Simulation summary

RhCu$_{3}$Al$_{8}$ (C2), +2.4% biaxial strain in the (001) plane
functional: optB88-vdW
calculated band gap: 0.00 eV